r²SCAN gives monoclinic La$_4$Bi$_2$AsN$_2$ in C2/m an a-axis length of 16.42 angstrom, a b-axis lattice constant of 4.238 angstrom and a lattice parameter c of 9.262 angstrom.

GGA-PBEsol gives a neutral yttrium vacancy (VY) (7-fold site) in orthorhombic Y$_2$MnS$_4$ in Cmc2$_1$ (28-atom supercell, referenced to the pure elements) (remark: not the ground state) a defect formation energy of 5.88 eV.

HSE predicts that neutral tin on the palladium site (SnPd) in orthorhombic Ca$_2$RhPdSn$_4$ in Amm2 (32-atom supercell, referenced to the pure elements) (remark: doubtful: it includes the strain energy of another functional's geometry) has a defect formation energy of 2.51 eV.

HSE predicts that the tetragonal Zr$_4$NbPd$_3$ (110) surface in P4/mmm (9.6 Å thick film) has a vacuum work function of 3.95 eV.

HSE gives a substitutional cobalt impurity at the chromium site (CoCr) in trigonal CrTi$_2$MoN$_4$ in P3m1 (1 of 4 replaced) (remark: doubtful: it includes the strain energy of another functional's geometry) an energy of substitution of -1.30 eV.

GGA-PBEsol gives Sn substituting for In in Y4InS2 in P21/m (1 in 4) an energy of substitution of -0.65 eV.

PET-MAD-S 1.6 (machine-learned potential) gives orthorhombic Ag$_2$Te$_3$ in Immm a formation enthalpy of 0.03 eV atom⁻¹.

DFT-LDA predicts that the orthorhombic Cu$_3$BiSe$_4$ (110) surface in Pmn2$_1$ (10.4 Å thick film) has a calculated VBM–CBM gap of 0.00 eV.